We ran r2SCAN+rVV10 on C2221 BaNb2O6(010) on Pm-3m LaAlO3(110) and found that its work of separation is 1.86 J/m², its shortest distance across is 1.85 Å and its interface dipole is -0.236 eV. When a P3̄m1 BaMg₂P₂(0001)/P3̄m1 AgScSe₂(0001) junction, coincidence cell 2 is calculated with r2SCAN+rVV10, the work of separation is 1.26 J/m², the shortest distance across is 2.41 Å and the interface dipole is 0.160 eV. We ran r2SCAN+rVV10 with HSE06 band edges on P4̄m2 HgCdTe₂(100) [zincblende (110)] with a P2₁/m V₂O₅(001) overlayer and found that its valence offset (film less substrate) is -2.71 eV and its conduction offset (film less substrate) is -0.310 eV. We ran r2SCAN+rVV10 on monolayer WS2 on ZrTe2 and found that its unrelaxed work of separation is 0.265 J/m², its spacing is 3.52 Å, its work function of the contact is 5.03 eV and its change of vacuum level on adding the sheet is -0.0351 eV. We ran r2SCAN+rVV10 with HSE06 band edges on Fm3̄m NdSb(100)/R3̄m CuInO₂(011̄2) (remark: this method failed a lab check: a barrier's change between two metals on one substrate; 4f levels left out) and found that its electron barrier is 0.192 eV and its hole barrier is 1.49 eV. When a F4̄3m DyNiSb(110)/I4̄2d CuGaS₂(110) junction is calculated with r2SCAN+rVV10, the work of separation is 1.43 J/m², the shortest distance across is 2.26 Å and the interface dipole is -1.34 eV. We ran r2SCAN+rVV10 on Cmcm ZrSi2(021) on Pm-3m MgAu(110) and found that its work of separation is 1.91 J/m², its shortest distance across is 2.43 Å and its contact potential is 0.631 eV. We ran r2SCAN+rVV10 on a Fm3̄m Pt(100)/Fm3̄m TaC(100) junction and found that its work of separation is 3.67 J/m², its shortest distance across is 2.15 Å and its contact potential is 2.14 eV. When monolayer HfS2 on RuAl(110) is calculated with r2SCAN+rVV10 (remark: the sheet didn't stay whole), the unrelaxed work of separation is 1.87 J/m², the spacing is 2.10 Å, the work function of the contact is 4.82 eV and the change of vacuum level on adding the sheet is 0.236 eV. When a P2₁/m HfSe₃(001)/R3̄m Bi₂Te₂Se(0001) junction is calculated with r2SCAN+rVV10, the work of separation is 0.293 J/m², the shortest distance across is 3.80 Å and the interface dipole is -0.0706 eV. When I-42d MgSiAs2(100) on Pn-3m Cu2O(111) is calculated with r2SCAN+rVV10 with HSE06 band edges, the valence offset (film less substrate) is 0.423 eV and the conduction offset (film less substrate) is 0.228 eV. We ran r2SCAN meta-GGA on η2-CuAl (201̄) (space group C2/m) and found that its work function is 4.2 eV. We ran r2SCAN+rVV10 with HSE06 band edges on I4₁md TaAs(001)/P2₁/c As₂Se₃(010) (remark: this method failed a lab check: a barrier's change between two metals on one substrate) and found that its electron barrier is 0.983 eV and its hole barrier is 0.981 eV. We ran r2SCAN+rVV10 on the VS₂/monolayer PtSe₂ junction and found that its unrelaxed work of separation is 0.307 J/m², its spacing is 3.24 Å, its work function of the contact is 5.68 eV and its change of vacuum level on adding the sheet is -0.343 eV. We ran HSE06+SOC on Zn0.25Cd0.3125Mg0.4375S/ZnS0.625Se0.375 on Zn0.6875Cd0.3125S(001) and found that its electron barrier from the first layer into the second is 0.251 eV, its hole barrier from the first layer into the second is -0.691 eV, its computed first layer's gap is 3.25 eV and its computed second layer's gap is 2.81 eV. We ran r2SCAN+rVV10 with HSE06 band edges on Pm3̄m BaSnO₃(100) with a Pnma LaAsTe(001) overlayer and found that its valence offset (film less substrate) is 3.04 eV and its conduction offset (film less substrate) is 0.910 eV. We ran r2SCAN+rVV10 on Cmcm YGe(001) on R-3m Bi(0001) and found that its work of separation is 0.863 J/m², its shortest distance across is 2.99 Å and its contact potential is -0.920 eV. We ran r2SCAN meta-GGA on CuScSeS (space group C2/m) and found that its shear modulus is 34 GPa and its Young's modulus is 88 GPa. We ran r2SCAN+rVV10 on a Pmmn Cu₃Al(100)/P3̄m1 TiSe₂(0001) junction and found that its work of separation is 1.11 J/m², its shortest distance across is 2.38 Å and its contact potential is -0.619 eV. We ran r2SCAN+rVV10 on an Im3̄m Nb(110)/P4₁2₁2 TeO₂(101) junction, coincidence cell 2 (remark: this method failed a lab check: work of separation) and found that its work of separation is 3.16 J/m². When a Pmn2₁ WTe₂(001)/P4/nmm PrOBr(001) junction is calculated with r2SCAN+rVV10 (remark: this method failed a lab check: work of separation), the work of separation is 0.213 J/m². When a C2/c Y₂GeO₅(201̄)/C2/c Nb₂O₅(001) junction is calculated with r2SCAN+rVV10, the work of separation is 1.68 J/m², the shortest distance across is 1.95 Å and the interface dipole is -1.07 eV. We ran r2SCAN meta-GGA on amorphous SiO2/HfO2 with an oxide layer of 50% Ba and 50% Sr (remark: a learned potential made the glass) and found that its threshold shift is -1.17 V, its added thickness is 2.81 Å and its energy per cation from its crystalline oxide is -1.28 eV. When InOCl on WSe2 is calculated with r2SCAN+rVV10, the binding energy is 11.8 meV/Å², the spacing is 3.40 Å and the interface dipole is 0.00963 eV.